GaAs, S-Sn pair (SAs–SnGa), most favourable atomic arrangement for each defect charge | HSE (remark: the pair may not be bound) | change in formation energy at a hydrostatic volume change of -1.5% (charge +2, Fermi level at the valence band top) 78 meV | change in formation energy at a hydrostatic volume change of +1.5% (charge +2, Fermi level at the valence band top) -76 meV | change in formation energy at -2% biaxial strain in the (001) plane in the most favourable orientation (charge +2, Fermi level at the valence band top) 276 meV | change in formation energy at +2% biaxial strain in the (001) plane in the most favourable orientation (charge +2, Fermi level at the valence band top) 153 meV | change in formation energy at -1% strain under uniaxial stress along [110] in the most favourable orientation (charge +2, Fermi level at the valence band top) 146 meV | change in formation energy at +1% strain under uniaxial stress along [110] in the most favourable orientation (charge +2, Fermi level at the valence band top) 36 meV
wurtzite GaN [P63mc], S on N's site next to a vacancy of N, in its lowest form at each charge | HSE (remark: the pair may not be bound; not checked against measurements) | change in formation energy at a hydrostatic volume change of -1.5% (charge +2, Fermi level at the valence band top) 230 meV | change in formation energy at a hydrostatic volume change of +1.5% (charge +2, Fermi level at the valence band top) -236 meV | change in formation energy at -2% biaxial strain in the (001) plane (charge +2, Fermi level at the valence band top) 503 meV | change in formation energy at +2% biaxial strain in the (001) plane (charge +2, Fermi level at the valence band top) -293 meV | change in formation energy at -1% strain under uniaxial stress along [100] in the most favourable orientation (charge +2, Fermi level at the valence band top) 142 meV | change in formation energy at +1% strain under uniaxial stress along [100] in the most favourable orientation (charge +2, Fermi level at the valence band top) -46 meV
cubic diamond (C), Al-Sn pair (AlC–SnC), most favourable atomic arrangement for each defect charge | HSE (remark: the pair may not be bound) | change in formation energy at a hydrostatic volume change of -1.5% (charge -1, Fermi level at the valence band top) 1095 meV | change in formation energy at a hydrostatic volume change of +1.5% (charge -1, Fermi level at the valence band top) -1073 meV | change in formation energy at -2% biaxial strain in the (001) plane in the most favourable orientation (charge -1, Fermi level at the valence band top) 2127 meV | change in formation energy at +2% biaxial strain in the (001) plane in the most favourable orientation (charge -1, Fermi level at the valence band top) -2933 meV | change in formation energy at -1% strain under uniaxial stress along [110] in the most favourable orientation (charge -1, Fermi level at the valence band top) 408 meV | change in formation energy at +1% strain under uniaxial stress along [110] in the most favourable orientation (charge -1, Fermi level at the valence band top) -814 meV
zircon (ZrSiO₄), P-P pair (PSi–PSi), most favourable atomic arrangement for each defect charge | HSE (remark: the pair may not be bound; not checked against measurements) | change in formation energy at a hydrostatic volume change of -1.5% (charge +2, Fermi level at the valence band top) -55 meV | change in formation energy at a hydrostatic volume change of +1.5% (charge +2, Fermi level at the valence band top) 50 meV | change in formation energy at -2% biaxial strain in the (001) plane (charge +2, Fermi level at the valence band top) 15 meV | change in formation energy at +2% biaxial strain in the (001) plane (charge +2, Fermi level at the valence band top) -59 meV | change in formation energy at -1% strain under uniaxial stress along [100] in the most favourable orientation (charge +2, Fermi level at the valence band top) 6 meV | change in formation energy at +1% strain under uniaxial stress along [100] in the most favourable orientation (charge +2, Fermi level at the valence band top) -14 meV
zinc-blende InP [F-43m], Be on In's site next to P on In's site, in its lowest form at each charge | HSE | change in formation energy at a hydrostatic volume change of -1.5% (charge -1, Fermi level at the valence band top) -227 meV | change in formation energy at a hydrostatic volume change of +1.5% (charge -1, Fermi level at the valence band top) 209 meV | change in formation energy at -2% biaxial strain in the (001) plane in the most favourable orientation (charge -1, Fermi level at the valence band top) -429 meV | change in formation energy at +2% biaxial strain in the (001) plane in the most favourable orientation (charge -1, Fermi level at the valence band top) 47 meV | change in formation energy at -1% strain under uniaxial stress along [110] in the most favourable orientation (charge -1, Fermi level at the valence band top) -178 meV | change in formation energy at +1% strain under uniaxial stress along [110] in the most favourable orientation (charge -1, Fermi level at the valence band top) -61 meV
ZnO, N-S pair (NO–SO), most favourable atomic arrangement for each defect charge | HSE (remark: not checked against measurements) | change in formation energy at a hydrostatic volume change of -1.5% (charge +1, Fermi level at the valence band top) 208 meV | change in formation energy at a hydrostatic volume change of +1.5% (charge +1, Fermi level at the valence band top) -213 meV | change in formation energy at -2% biaxial strain in the (001) plane (charge +1, Fermi level at the valence band top) 123 meV | change in formation energy at +2% biaxial strain in the (001) plane (charge +1, Fermi level at the valence band top) -210 meV | change in formation energy at -1% strain under uniaxial stress along [100] in the most favourable orientation (charge +1, Fermi level at the valence band top) -51 meV | change in formation energy at +1% strain under uniaxial stress along [100] in the most favourable orientation (charge +1, Fermi level at the valence band top) -75 meV
Si, Te–vacancy pair (TeSi–VSi), most favourable atomic arrangement for each defect charge | HSE | change in formation energy at a hydrostatic volume change of -1.5% (charge +1, Fermi level at the valence band top) -59 meV | change in formation energy at a hydrostatic volume change of +1.5% (charge +1, Fermi level at the valence band top) 36 meV | change in formation energy at -2% biaxial strain in the (001) plane in the most favourable orientation (charge +1, Fermi level at the valence band top) -308 meV | change in formation energy at +2% biaxial strain in the (001) plane in the most favourable orientation (charge +1, Fermi level at the valence band top) 73 meV | change in formation energy at -1% strain under uniaxial stress along [110] in the most favourable orientation (charge +1, Fermi level at the valence band top) -108 meV | change in formation energy at +1% strain under uniaxial stress along [110] in the most favourable orientation (charge +1, Fermi level at the valence band top) 6 meV
C-type Y₂O₃, Al-F pair (AlY–FO), most favourable atomic arrangement for each defect charge | HSE (remark: the supercell may bias an open shell's anisotropy; not checked against measurements) | change in formation energy at a hydrostatic volume change of -1.5% (charge 0) -147 meV | change in formation energy at -2% biaxial strain in the (001) plane in the most favourable orientation (charge 0) -225 meV | change in formation energy at -1% strain under uniaxial stress along [110] in the most favourable orientation (charge 0) -64 meV | change in formation energy at +1% strain under uniaxial stress along [110] in the most favourable orientation (charge 0) 11 meV
hexagonal La₂O₃, F-Sr pair (FO–SrLa), most favourable atomic arrangement for each defect charge | HSE (remark: the pair may not be bound; not checked against measurements) | change in formation energy at a hydrostatic volume change of -1.5% (charge -2, Fermi level at the valence band top) 73 meV | change in formation energy at a hydrostatic volume change of +1.5% (charge -2, Fermi level at the valence band top) -85 meV | change in formation energy at -2% biaxial strain in the (001) plane (charge -2, Fermi level at the valence band top) 149 meV | change in formation energy at +2% biaxial strain in the (001) plane (charge -2, Fermi level at the valence band top) -427 meV | change in formation energy at -1% strain under uniaxial stress along [100] in the most favourable orientation (charge -2, Fermi level at the valence band top) -47 meV | change in formation energy at +1% strain under uniaxial stress along [100] in the most favourable orientation (charge -2, Fermi level at the valence band top) -56 meV
rutile SnO₂ [P4₂/mnm, No. 136], Al-Ga pair (AlSn–GaSn), most favourable atomic arrangement for each defect charge | HSE (remark: the pair may not be bound; not checked against measurements) | change in formation energy at a hydrostatic volume change of -1.5% (charge -2, Fermi level at the valence band top) -212 meV | change in formation energy at a hydrostatic volume change of +1.5% (charge -2, Fermi level at the valence band top) 192 meV | change in formation energy at -2% biaxial strain in the (001) plane (charge -2, Fermi level at the valence band top) -251 meV | change in formation energy at +2% biaxial strain in the (001) plane (charge -2, Fermi level at the valence band top) 141 meV | change in formation energy at -1% strain under uniaxial stress along [100] (charge -2, Fermi level at the valence band top) -16 meV | change in formation energy at +1% strain under uniaxial stress along [100] (charge -2, Fermi level at the valence band top) 25 meV
theta-Al₂O₃, Hf-Mg pair (HfAl–MgAl), most favourable atomic arrangement for each defect charge | HSE (remark: not checked against measurements) | change in formation energy at a hydrostatic volume change of -1.5% (charge 0) 305 meV | change in formation energy at a hydrostatic volume change of +1.5% (charge 0) -300 meV | change in formation energy at -2% biaxial strain in the (001) plane (charge 0) 593 meV | change in formation energy at +2% biaxial strain in the (001) plane (charge 0) -618 meV | change in formation energy at -1% strain under uniaxial stress along [100] (charge 0) 74 meV | change in formation energy at +1% strain under uniaxial stress along [100] (charge 0) -75 meV
4H-SiC, Mg-Si pair (MgSi–SiC), most favourable atomic arrangement for each defect charge | HSE (remark: not checked against measurements) | change in formation energy at a hydrostatic volume change of -1.5% (charge 0) 388 meV | change in formation energy at a hydrostatic volume change of +1.5% (charge 0) -386 meV | change in formation energy at +2% biaxial strain in the (001) plane (charge 0) -1410 meV | change in formation energy at -1% strain under uniaxial stress along [100] in the most favourable orientation (charge 0) 282 meV | change in formation energy at +1% strain under uniaxial stress along [100] in the most favourable orientation (charge 0) -287 meV
monoclinic ZrO2 [P21/c], La on Zr's site next to interstitial H, in its lowest form at each charge | HSE (remark: not checked against measurements) | change in formation energy at a hydrostatic volume change of -1.5% (charge -2, Fermi level at the valence band top) 282 meV | change in formation energy at a hydrostatic volume change of +1.5% (charge -2, Fermi level at the valence band top) -251 meV | change in formation energy at +2% biaxial strain in the (001) plane (charge -2, Fermi level at the valence band top) -504 meV | change in formation energy at -1% strain under uniaxial stress along [100] (charge -2, Fermi level at the valence band top) 110 meV | change in formation energy at +1% strain under uniaxial stress along [100] (charge -2, Fermi level at the valence band top) -115 meV
β-Si3N4 [P63/m], Si on N's site next to Ti on Si's site, in its lowest form at each charge | HSE (remark: the supercell may bias an open shell's anisotropy; not checked against measurements) | change in formation energy at a hydrostatic volume change of -1.5% (charge 0) 108 meV | change in formation energy at a hydrostatic volume change of +1.5% (charge 0) -123 meV | change in formation energy at -2% biaxial strain in the (001) plane (charge 0) 572 meV | change in formation energy at +2% biaxial strain in the (001) plane (charge 0) -716 meV | change in formation energy at -1% strain under uniaxial stress along [100] in the most favourable orientation (charge 0) 77 meV | change in formation energy at +1% strain under uniaxial stress along [100] in the most favourable orientation (charge 0) -119 meV
alpha-quartz SiO₂ [P3₂21, No. 154], Ga-Cu pair (Ga_Si–Cuᵢ), most favourable atomic arrangement for each defect charge | HSE (remark: not checked against measurements) | change in formation energy at a hydrostatic volume change of -1.5% (charge 0) 68 meV | change in formation energy at a hydrostatic volume change of +1.5% (charge 0) -63 meV | change in formation energy at -2% biaxial strain in the (001) plane (charge 0) 209 meV | change in formation energy at +2% biaxial strain in the (001) plane (charge 0) -186 meV | change in formation energy at -1% strain under uniaxial stress along [100] in the most favourable orientation (charge 0) 27 meV | change in formation energy at +1% strain under uniaxial stress along [100] in the most favourable orientation (charge 0) -60 meV
beta-Ga₂O₃ [C2/m, No. 12], Fe-Li pair (FeGa–LiGa), most favourable atomic arrangement for each defect charge | HSE (remark: the supercell may bias an open shell's anisotropy; not checked against measurements) | change in formation energy at a hydrostatic volume change of -1.5% (charge 0) -9 meV | change in formation energy at a hydrostatic volume change of +1.5% (charge 0) -1 meV | change in formation energy at -2% biaxial strain in the (001) plane (charge 0) -72 meV | change in formation energy at +2% biaxial strain in the (001) plane (charge 0) 11 meV | change in formation energy at -1% strain under uniaxial stress along [100] (charge 0) -28 meV | change in formation energy at +1% strain under uniaxial stress along [100] (charge 0) 28 meV
B1 ZrN, Hf substitutional on Zr (HfZr) | GGA-PBEsol (remark: not checked against measurements) | change in formation energy at a hydrostatic volume change of -1.5% -19 meV | change in formation energy at a hydrostatic volume change of +1.5% 18 meV | change in formation energy at -2% biaxial strain in the (001) plane -44 meV | change in formation energy at +2% biaxial strain in the (001) plane 37 meV | change in formation energy at -1% strain under uniaxial stress along [100] -9 meV | change in formation energy at +1% strain under uniaxial stress along [100] 8 meV
HfO2 [Pca21], La on Hf's site next to Ta on Hf's site, in its lowest form at each charge | HSE (remark: the supercell may bias an open shell's anisotropy; not checked against measurements) | change in formation energy at a hydrostatic volume change of -1.5% (charge -3, Fermi level at the valence band top) 374 meV | change in formation energy at a hydrostatic volume change of +1.5% (charge -3, Fermi level at the valence band top) -356 meV | change in formation energy at -2% biaxial strain in the (001) plane (charge -3, Fermi level at the valence band top) 298 meV | change in formation energy at +2% biaxial strain in the (001) plane (charge -3, Fermi level at the valence band top) -376 meV | change in formation energy at -1% strain under uniaxial stress along [100] (charge -3, Fermi level at the valence band top) 24 meV | change in formation energy at +1% strain under uniaxial stress along [100] (charge -3, Fermi level at the valence band top) -26 meV
HfZrO₄ [Pc, No. 7], Sr-Ta pair (SrHf–TaHf), ordered alloy, ground-state structure in each charge state | HSE (remark: the spin is unsure; the pair may not be bound; not checked against measurements) | change in formation energy at a hydrostatic volume change of -1.5% (charge -3, Fermi level at the valence band top) 316 meV | change in formation energy at a hydrostatic volume change of +1.5% (charge -3, Fermi level at the valence band top) -310 meV | change in formation energy at -2% biaxial strain in the (001) plane (charge -3, Fermi level at the valence band top) 294 meV | change in formation energy at +2% biaxial strain in the (001) plane (charge -3, Fermi level at the valence band top) -419 meV | change in formation energy at -1% strain under uniaxial stress along [100] (charge -3, Fermi level at the valence band top) 4 meV | change in formation energy at +1% strain under uniaxial stress along [100] (charge -3, Fermi level at the valence band top) -22 meV
GaSb, vacancy on the Ga sublattice (VGa), most favourable atomic arrangement for each defect charge | HSE (remark: not checked against measurements) | change in formation energy at a hydrostatic volume change of -1.5% (charge -3, Fermi level at the valence band top) -117 meV | change in formation energy at a hydrostatic volume change of +1.5% (charge -3, Fermi level at the valence band top) 97 meV | change in formation energy at -2% biaxial strain in the (001) plane in the most favourable orientation (charge -3, Fermi level at the valence band top) -450 meV | change in formation energy at +2% biaxial strain in the (001) plane in the most favourable orientation (charge -3, Fermi level at the valence band top) -301 meV | change in formation energy at -1% strain under uniaxial stress along [110] in the most favourable orientation (charge -3, Fermi level at the valence band top) -226 meV | change in formation energy at +1% strain under uniaxial stress along [110] in the most favourable orientation (charge -3, Fermi level at the valence band top) -67 meV